Simulation summary

## (221) Ti₈C₃N₂ surface (C2/m)
r2SCAN results
adsorption energy of whole H2O in r2SCAN: -0.83 eV

## (110) SrCu₂Al₃ surface (Cmcm)
r2SCAN results
adsorption energy of whole H2O in r2SCAN: -0.89 eV

## (100) bismuth oxytelluride surface (I4/mmm)
r2SCAN results
adsorption energy of whole H2O in r2SCAN: -0.59 eV

## (201) Zr₄N₅ surface (C2/m)
r2SCAN results
adsorption energy of whole H2O in r2SCAN: -0.92 eV

## (001) Zr₄Cu₃ surface (I4/mmm)
r2SCAN results
adsorption energy of whole H2O in r2SCAN: -0.41 eV

## D022 HfAl3 (I4/mmm), (112) surface
r2SCAN results
adsorption energy of whole H2O in r2SCAN: -0.86 eV

## (111) HoAl₃ surface (Pm-3m)
r2SCAN results
adsorption energy of whole H2O in r2SCAN: -0.79 eV

## (310) HfNb₆Mo₂ surface (C2/m)
r2SCAN results
adsorption energy of whole H2O in r2SCAN: -0.82 eV